Calculated properties

an O vacancy near the interface of amorphous Y2O3 on amorphous SiO2 (3.0 Å into the amorphous SiO2 from interface 1, at a site bonded to 2 Si) was studied in HSE06 (remark: one site in one model; a metastable level; this method missed its lab check; includes rebonding), where its vertical level above valence band of amorphous Y2O3 (charge +1 to 0) equals 2.61 eV, its relaxation energy after the vertical transition (charge +1 to 0) equals 2.05 eV and its mass-weighted displacement ΔQ between the charge states (+1/0) equals 5.1 amu^½ Å.